Relaxed structures from a DFT study of B on Al's site next to O on N's site in AlN (P63mc)

They can include metastable forms, forms that only their symmetry keeps from distorting, and reference structures, such as a clean host or a free molecule. Many lattices were held, and may come from another functional. Learned potentials proposed many of the starting structures, and made any amorphous part.

A supercell with the defect (79 Al, 1 B, 79 N and 1 O atoms, net moment 1 μB), relaxed in HSE06:
160
Lattice="-12.4285 0 0 6.2142 -5.3817 9.9579 -1.5536 13.4542 0" pbc="T T T"
Al -12.439 1.813 0.011
Al -9.322 1.797 -0.001
Al -3.106 1.812 0.013
Al -7.762 4.481 0.001
Al -6.182 7.169 0.017
Al -7.749 9.867 0.002
Al -4.647 9.857 0.006
Al -9.317 12.562 0
Al -6.206 12.559 0.006
Al -3.111 12.563 0.001
Al -1.557 4.539 0.051
Al -3.056 7.147 0.051
O -12.162 7.327 1.795
N -10.877 -0.881 1.9
N -7.757 -0.892 1.899
N -4.64 -0.899 1.904
N -1.548 -0.889 1.903
N -9.328 1.802 1.901
N -6.218 1.78 1.898
N -3.106 1.835 1.914
N -0.021 1.85 1.912
N -10.886 4.517 1.897
N -7.779 4.482 1.901
N -4.716 4.451 1.878
N -9.271 7.187 1.897
N -6.158 7.157 1.918
N -4.612 9.83 1.909
N -10.841 9.895 1.894
N -7.733 9.868 1.902
N -1.525 9.851 1.897
N -1.591 4.655 1.972
N -2.969 7.062 1.97
Al -10.892 0.922 2.488
Al -7.772 0.899 2.491
Al -4.65 0.906 2.493
Al -1.562 0.92 2.495
Al -9.334 3.597 2.489
Al -6.236 3.571 2.491
Al -3.139 3.666 2.533
Al -0.035 3.668 2.504
Al -4.596 6.209 2.535
Al -10.822 6.297 2.467
Al -7.73 6.276 2.493
Al -3.049 8.904 2.502
Al -9.292 8.983 2.484
Al -6.183 8.952 2.497
Al 0.043 9.002 2.465
Al -4.642 11.643 2.492
Al -10.868 11.681 2.488
Al -7.754 11.664 2.491
Al -1.549 11.661 2.486
B -2.164 5.926 2.74
N -1.631 6.232 4.213
N -0.001 8.95 4.35
N -9.325 -1.795 4.389
N -6.216 -1.794 4.391
N -3.104 -1.803 4.393
N 0.003 -1.802 4.387
N -7.773 0.897 4.392
N -4.664 0.886 4.396
N -1.553 0.892 4.396
N 1.548 0.901 4.388
N -9.333 3.591 4.389
N -6.228 3.581 4.396
N -3.131 3.558 4.43
N -0.013 3.597 4.397
N -7.781 6.277 4.396
N -4.698 6.272 4.431
N 1.533 6.285 4.352
N -9.32 8.973 4.385
N -6.216 8.969 4.398
N -3.103 8.953 4.394
Al -0.054 7.144 4.892
Al -7.77 -0.898 4.981
Al -4.661 -0.906 4.983
Al -1.551 -0.902 4.977
Al 1.553 -0.894 4.98
Al -9.325 1.795 4.98
Al -6.216 1.788 4.983
Al -3.111 1.775 4.992
Al -0.003 1.798 4.979
Al -7.778 4.483 4.984
Al -4.675 4.476 4.998
Al -1.582 4.473 4.965
Al 1.544 4.489 4.974
Al -9.336 7.179 4.971
Al -6.234 7.178 4.993
Al -3.13 7.154 4.963
Al -7.768 9.869 4.983
Al -4.657 9.857 4.979
Al -1.551 9.856 4.966
Al 1.551 9.861 4.97
N -0.025 7.16 6.819
N -6.221 -3.581 6.887
N -3.107 -3.593 6.881
N 0.004 -3.595 6.865
N 3.1 -3.589 6.872
N -7.769 -0.893 6.881
N -4.663 -0.902 6.888
N -1.551 -0.902 6.878
N 1.556 -0.896 6.882
N -6.206 1.794 6.885
N -3.098 1.784 6.894
N 0.009 1.793 6.882
N 3.114 1.793 6.88
N -7.773 4.483 6.889
N -4.665 4.482 6.896
N -1.552 4.49 6.868
N 1.557 4.484 6.876
N -9.335 7.177 6.873
N -6.228 7.181 6.894
N -3.102 7.167 6.865
Al -6.224 -1.787 7.484
Al -3.105 -1.797 7.469
Al 0.002 -1.801 7.46
Al 3.11 -1.791 7.477
Al -7.759 0.9 7.473
Al -4.652 0.893 7.472
Al -1.54 0.892 7.474
Al 1.565 0.898 7.48
Al -6.216 3.589 7.473
Al -3.104 3.586 7.464
Al 0.002 3.587 7.466
Al 3.106 3.579 7.481
Al -7.78 6.28 7.472
Al -4.666 6.282 7.463
Al -1.558 6.275 7.472
Al 1.538 6.278 7.453
Al -6.221 8.976 7.476
Al -3.105 8.964 7.458
Al -0.003 8.956 7.451
Al 3.1 8.972 7.471
N -4.67 -4.471 9.378
N -1.554 -4.484 9.361
N 1.561 -4.487 9.359
N 4.656 -4.478 9.373
N -6.232 -1.772 9.394
N -3.109 -1.791 9.37
N -0.003 -1.803 9.355
N 3.123 -1.775 9.382
N -4.639 0.902 9.375
N -1.527 0.895 9.374
N 1.588 0.897 9.384
N 4.704 0.92 9.373
N -6.203 3.6 9.375
N -3.091 3.594 9.367
N 0.013 3.583 9.37
N 3.117 3.565 9.392
N -7.773 6.28 9.373
N -4.658 6.292 9.365
N -1.546 6.282 9.369
N 1.553 6.274 9.361
Al -6.179 1.812 9.941
Al 0.002 -3.592 9.954
Al -4.66 -0.893 9.956
Al 1.546 -0.905 9.957
Al -3.077 1.799 9.954
Al -4.642 4.499 9.95
Al 4.665 4.485 9.956
Al -6.217 7.185 9.955
